Simulation summary

[PBEsol] RhZn2Ga (space group P4/mmm): lowest zone-centre optic mode frequency (negative when imaginary) = 122.4 1/cm, basal-plane resistivity due to electron-phonon scattering at room temperature = 23.09 μΩ·cm, phonon-induced electrical resistivity in the c direction at room temperature = 21.07 μΩ·cm, electron-phonon coupling constant λ = 0.854, 300 K electron mean free path = 3.908 nm
[PET-OMAD-S (machine-learned potential)] GaAlP2 (space group R-3m), +3% biaxial strain in the (0001) plane: lowest zone-centre optic mode frequency (negative when imaginary) = 53.44 1/cm
[SG4] Cd2ZrN2 (space group P-3m1): lowest zone-centre optic mode frequency (negative when imaginary) = 60.51 1/cm
[r2SCAN] Rb2ZrCl6 (space group P-3m1): lowest zone-centre optic mode frequency (negative when imaginary) = 28.05 1/cm, average high-frequency dielectric constant = 2.895, directionally averaged long-wavelength refractive index = 1.702, Δn (n_e − n_o) = -0.022